Computed values

Within DFT (r2SCAN), Cl at the O position (Cl_O) in ilmenite-type nickel titanium trioxide (site fraction 1/24) (remark: not the ground state) is found to have a net spin magnetic moment per cell of 15 μ_B and a largest on-site spin moment of 1.652 μ_B.

Ag at the Mn position (Ag_Mn) (next to 6 Al and 6 Mn) in rhombohedral Mn5Al8 (site fraction 1/10) was studied in optB88-vdW (remark: doubtful), where its net spin magnetic moment per cell equals 19.61 μ_B.

Within DFT (r2SCAN), a neutral K vacancy (site 2 of 3) in K5F4Cl in R-3m (40-atom cell) is found to have a net spin magnetic moment per cell of 1 μ_B and a largest on-site spin moment of 0.283 μ_B.

Within r2SCAN+D3(BJ)-ATM, F at the C position (F_C) (site 1 of 3) in 6H-carborundum (site fraction 1/24) (remark: doubtful) is found to have a net spin magnetic moment per cell of 0.262 μ_B and a largest on-site spin moment of 0.008 μ_B.